Calculated properties

[r2SCAN] Co3PtSi4 (space group R3), under 4 GPa pressure: mean density of states in a window of roughly ±0.2 eV centred on EF = 0.406 states/eV per atom
[PBE] V2TaNbO8 (space group Immm): computed bandgap energy = 0.0 eV
[SCAN] vacancy-ordered double perovskite Cs2PtCl6, +1% strain along [111], no Poisson relaxation: harmonic mean of the directional hole effective masses = 3.561 mₑ, total energy per atom referenced to zero strain = 0.086 meV per atom, σ (uniaxial, tension positive) = 0.288 GPa
[PBE] TaTi3N4 (space group P-3m1): formation energy from the elements = -1.3 eV/atom
[MEAM (force field)] NiAl2 (space group P-3m1), +1.5% biaxial strain in the (0001) plane: lowest optical-branch frequency at the BZ center (negative for an imaginary mode) = 212.9 cm-1
[PBEsol] delafossite ScCuO2 (space group R-3m): CBM effective mass = 0.66 mₑ
[HSE06@PBE] Ga6TeS2Se3, 2D sheet: computed bandgap energy = 2.7 eV
[r2SCAN] MnFeNi6 (space group Fm-3m): mean density of states in a window of roughly ±0.2 eV centred on EF = 0.449 states/eV per atom, DOS spin polarization near EF = -37.78 %, VRH shear modulus G = 106.3 GPa, E_VRH = 271.2 GPa, C11 = 285.7 GPa, C12 = 159.1 GPa
[SevenNet-l3i5 (machine-learned potential)] WMoAl10 (space group P312), biaxially strained by -2% in the (10-10) plane: average volume per atom = 15 Å^3/atom
[r2SCAN] Cu2As2O7 (space group C2/m) (remark: not the ground state): largest atomic spin magnetic moment = 0.709 Bohr magnetons
[r²SCAN+D3(BJ)] SnCdO2 (space group P4mm): computed bandgap energy = 0.6 eV
[PBE] LaPbAlNbO6 (space group F-43m), at 5 GPa: unit cell dimension a = 7.830 Å, density ρ = 7.776 g/cm^3, mean distance to the closest neighbouring atom = 2.083 Å, minimum first-shell distance around La = 2.769 Å, first-shell La bond distance (max.) = 2.769 Å, relative volume variation = -2.631 %